DFT results

Compound & System & Theory & Remark & Result \\
\hline
a-In–Ga–Zn–O with cation ratio In:Ga:Zn = 10:1:1 & Zn atom (bonded to 4 O; 3.41 Å from the defect) at an O vacancy (charge +2; the missing O was bonded to 4 In; nearest metals In at 2.1 Å, In at 2.4 Å, In at 2.6 Å, In at 2.6 Å and Zn at 3.4 Å) & HSE06 on r²SCAN geometries & such values missed their lab check; a learned potential made the glass; the sign means little, as η is near 1 & ⁶⁷Zn quadrupolar coupling constant C_Q -26.2 MHz \\
wurtzite Al0.67Sc0.33N with Ti on 18.8% of the cation sites and compensating vacancies on 6.25% of the cation sites & stress-free, one quasi-random Al20Sc16Ti9N48 cell, single domain & r²SCAN+rVV10 & - & clamped-ion piezoelectric stress constant e33 -0.04 C m⁻²; relaxed-ion minus clamped-ion piezoelectric constant e33 6.39 C m⁻²; C33 (clamped-ion) 345 GPa \\